DFT results

compound, case, method, remark, c-axis longitudinal speed of sound under open-circuit conditions [km/s]
wurtzite GaN doped with 4.17% B on the cation sites, "(0001) film, in-plane biaxial strain -1%, a single quasi-random Ga46B2N48 configuration", r2SCAN+rVV10, not checked against measurements, 8.41
wurtzite GaN doped with 16.7% Gd on the cation sites, "(0001) film, in-plane biaxial strain +3%, a single quasi-random Ga40Gd8N48 configuration", r2SCAN+rVV10, not checked against measurements, 6.62
wurtzite ZnO with Li on 4.17% of the cation sites and Sc on 4.17% of the cation sites, "stress-free, one quasi-random Zn44Li2Sc2O48 cell", HSE06, not checked against measurements, 6.32
wurtzite AlN with Zn on 8.33% of the cation sites and V on 4.17% of the cation sites, "stress-free, one quasi-random Al42Zn4V2N48 cell", r2SCAN+rVV10, -, 10.35
wurtzite Al0.67Sc0.33N with B on 8.33% of the cation sites, "(0001) film at +1% biaxial strain, one quasi-random Al28Sc16B4N48 cell", PBEsol, not checked against measurements, 7.78
"wurtzite GaN alloyed with Ca and Si at 16.7% and 16.7% of the cation sites, respectively", "(0001) film, in-plane biaxial strain +2%, a single quasi-random Ga32Ca8Si8N48 configuration", r2SCAN, not checked against measurements, 7.41
wurtzite GaN with Zn on 4.17% of the cation sites and Hf on 4.17% of the cation sites, "stress-free, one quasi-random Ga44Zn2Hf2N48 cell", r2SCAN+rVV10, not checked against measurements, 7.73
wurtzite-type Al0.75Sc0.25N containing O at 6.25% of anion sites and charge-balancing cation vacancies at 2.08% of cation sites, "(0001) film, in-plane biaxial strain -2%, a single quasi-random Al35Sc12N45O3 configuration", PBEsol, not checked against measurements, 9.44
wurtzite AlN doped with 16.7% Nd on the cation sites, "fully relaxed, single Al40Nd8N48 SQS", PBEsol, -, 8.41
"B4-type AlN with 25% of its cation sites occupied by Sc, columnar dopant ordering along the c axis", "Al36Sc12N48 supercell, zero stress", HSE06, -, 9.54
"wurtzite AlN alloyed with Zn and Zr at 8.33% and 8.33% of the cation sites, respectively", "(0001) film, in-plane biaxial strain +3%, a single quasi-random Al40Zn4Zr4N48 configuration", r2SCAN+rVV10, not checked against measurements, 9.01
"wurtzite Al0.75Sc0.25N alloyed with Mg and Zr at 8.33% and 8.33% of the cation sites, respectively", "fully relaxed, single Al28Sc12Zr4Mg4N48 SQS", PBEsol, -, 7.99
"wurtzite AlN alloyed with Ca and Si at 4.17% and 4.17% of the cation sites, respectively", "fully relaxed, single Al44Ca2Si2N48 SQS", HSE06, -, 10.88
wurtzite ZnO doped with 25% Cd on the cation sites, "fully relaxed, single Zn36Cd12O48 SQS", LDA, "not checked against measurements; the gap is narrow, which makes responses unsure", 5.90
wurtzite Al0.67Sc0.33N with Ge on 6.25% of the cation sites and compensating vacancies on 2.08% of the cation sites, "stress-free, one quasi-random Al28Sc16Ge3N48 cell", r2SCAN+rVV10, -, 8.50
wurtzite Al0.67Sc0.33N doped with 16.7% Y on the cation sites, "fully relaxed, single Al24Sc16Y8N48 SQS", HSE06, -, 7.77